formula	space group	case	theory	theoretical energy gap [eV]
Cs-Rb-Mg-Bi compound CsRb3Mg4Bi4	I4mm	-	DFT-LDA	0.3
NbCoPd	Imm2	-	SCAN+rVV10	0.0
Mg4S2SeTe	P4mm	-	DFT (PBEsol)	1.2
V2NSb	P63/mmc	fixed V2NAs cell	HSE06 hybrid DFT	0.0
Hg2Cd2Mg2TeS5	C2	-	DFT (PBEsol)	0.7
ScCoPtAg	Pmmm	-	HSE06 hybrid DFT	0.0
Ta-Au compound TaAu	P4/mmm	-	MS2	0.0
NiZrO3 (nickel zirconium oxide)	R-3	(10-10) biaxial strain, ε = +1.5%	M06-SX	5.6
Zn-Pt-In compound ZnPt2In	Cmcm	-	HISS	0.0
LaCuAs2 (lanthanum copper arsenide)	R-3m	fixed LaIrAs2 cell	HSE06 hybrid DFT	0.0
TiZr3Ga2	Fmm2	-	HSE06 hybrid DFT	0.0
Ti-Cu compound Ti3Cu4	I4/mmm	+0.5% uniaxial deformation along [001]	r2SCAN meta-GGA	0.0
Rh2SrB2N	I4/mmm	P = 2.5 GPa	DFT-LDA	0.0
Sn2Pb2Se3Te	Pmmm	-	DFT-LDA	0.0
InGa2P3	I-4m2	+3% biaxial strain in the (001) plane	TASK	1.9
CaBe2P2 (calcium beryllium phosphide)	P-3m1	-	HSEsol	1.3